Computed values

A surface O atom (bonded to H and Si, and to Ti of the adsorbate; 3.3 Å below the adsorbate-free surface's top heavy atom) beside intact adsorbed TiF4 on trimethylsilylated α-cristobalite SiO₂(101) (2.4 OSiMe3/nm², 2.4 OH/nm²) (coverage 0.61 per nm²) was studied in r²SCAN on r²SCAN+rVV10 geometries (remark: one of several forms of this termination), where its O Bader charge (ground state) equals -1.46 e and its q_Bader(O) with the core hole (hole charge included) equals -0.91 e.
Within DFT-r2SCAN, Al on the Hf site neighboring Ba on the Hf site in monoclinic HfO₂ (charge -3) is found to have a Bader charge on a single O atom at 1.1 Å from the defect centre of -1.44 e, a Bader charge on a single O atom at 2.0 Å from the defect centre of -1.39 e, a Bader charge on a single O atom at 2.2 Å from the defect centre of -1.41 e, a Bader charge on a single O atom at 2.8 Å from the defect centre of -1.33 e, a Bader charge on a single Hf atom at 2.9 Å from the defect centre of 2.63 e and a Bader charge on a single Hf atom at 3.0 Å from the defect centre of 2.60 e.
Within DFT-r2SCAN, Ca on the Zr site neighboring Hf on the Zr site in monoclinic O₂Zr (charge -2) is found to have a mean Bader charge per atom for 2 O atoms lying 3.0 Å from the defect center of -1.36 e, a Bader charge on a single Zr atom at 3.1 Å from the defect centre of 2.63 e, a Bader charge on a single O atom at 3.4 Å from the defect centre of -1.28 e, a Bader charge on a single O atom at 3.9 Å from the defect centre of -1.31 e, a Bader charge on a single O atom at 4.0 Å from the defect centre of -1.36 e and a Bader charge on a single O atom at 4.1 Å from the defect centre, the lower of 2 distinct values there of -1.36 e.
Within r²SCAN on r²SCAN+rVV10 geometries, a surface O atom (bonded to H and 2 Al, and to Ga of the adsorbate; donating 2 H bonds to O; level with the adsorbate-free surface's top heavy atom; one of 3 alike) beside the adsorbed product of the step O-H* + Ga2Cl6 → O-Ga2Cl5* + HCl on hydroxylated α-Al2O3(0001), with 15.3 bridging OH per nm² (coverage 0.73 per nm²) (remark: the product may have lower forms) is found to have an O Bader charge (ground state) of -1.48 e, a q_Bader(O) with the core hole (hole charge included) of -0.93 e and a peak-to-peak variation of the initial-state oxygen 1s shift among like atoms of 0.26 eV.